HISS gives orthorhombic In6TiSc5 (Immm) a magnetic moment of 0.32 Bohr magnetons per atom.
GGA-PBEsol predicts that a (110) thin film of AgRhTi4 (t ≈ 8 Å, outermost Rh atoms replaced with Cu) has a magnetic moment of 0.28 Bohr magnetons per atom.
r²SCAN predicts that orthorhombic Pd2RhFe3 (Cmmm) has a magnetic moment of 1.79 Bohr magnetons per atom.
DFT-LDA predicts that the (110) surface plane of tetragonal Al3CuNiCo (P4mm) (film thickness 6.1 Å) has a magnetic moment of 0.05 Bohr magnetons per atom.
GGA-PBEsol predicts that the (100) surface plane of monoclinic Ni8Co4Fe (C2/m) (film thickness 7.8 Å) has a magnetic moment of 1.16 Bohr magnetons per atom.
r²SCAN predicts that the (110) surface plane of tetragonal Ni4CoFe5 (P4/mmm) (film thickness 5.2 Å) has a magnetic moment of 2.01 Bohr magnetons per atom.
GGA-PBEsol predicts that tetragonal ZnMgFe4Mn2N2 (I4/mmm) has a magnetic moment of 0.78 Bohr magnetons per atom.
GGA-PBEsol predicts that the (110) surface plane of tetragonal Fe3Ti2Zr (P4/mmm) (film thickness 8.4 Å) has a magnetic moment of 0.19 Bohr magnetons per atom.